r2SCAN meta-GGA predicts that Sn$_{2}$Sc$_{6}$CN [P4/mmm] has a computed VBM–CBM gap of 0.00 eV. r2SCAN meta-GGA predicts that Al(TeO3)F [P21/c] has a computed VBM–CBM gap of 4.61 eV. r2SCAN+rVV10 gives Cs2TeBr [Cmcm] a computed VBM–CBM gap of 0.00 eV. r2SCAN meta-GGA gives PbLiClF$_{2}$ [Cmcm] a computed VBM–CBM gap of 4.73 eV.